First-principles data

Calculations on Mo(CH$_{2}$CHCH$_{2}$)$_{4}$(g) + 6 HCHO(g) → Mo(s) + 6 C$_{2}$H$_{2}$(g) + 6 CO(g) + 10 H$_{2}$(g) with r²SCAN+rVV10//rev-vdW-DF2 (remark: this method missed its lab check, putting depositions too far uphill) yield a reaction energy (electronic) of 17.38 eV, a reaction free energy at 200 °C with each gas at 1 bar of 4.78 eV, a reaction free energy at 300 °C with each gas at 1 bar of 2.64 eV and a reaction free energy at 400 °C with each gas at 1 bar of 0.48 eV. With rev-vdW-DF2, we obtain for the reaction Ru(cod)(CO)3(g) + 2 chd(g) → Ru(s) + 10/3 C6H6(g) + 3 CO(g) + 4 H2(g) (chd: 1,3-cyclohexadiene, cod: 1,5-cyclooctadiene) (remark: this method missed its lab check, putting depositions too far uphill) a reaction energy (electronic) of 2.48 eV, a reaction free energy at 200 °C with each gas at 1 bar of -3.23 eV, a reaction free energy at 300 °C with each gas at 1 bar of -4.20 eV and a reaction free energy at 400 °C with each gas at 1 bar of -5.18 eV. With optB88-vdW//rev-vdW-DF2, we obtain for the reaction Rh(CH2CHCH2)3(g) + 51/4 O2(g) → Rh(s) + 9 CO2(g) + 15/2 H2O(g) (remark: this method missed its lab check, putting depositions too far uphill) a reaction energy (electronic) of -54.33 eV, a reaction free energy at 200 °C with each gas at 1 bar of -55.54 eV, a reaction free energy at 300 °C with each gas at 1 bar of -55.87 eV and a reaction free energy at 400 °C with each gas at 1 bar of -56.20 eV.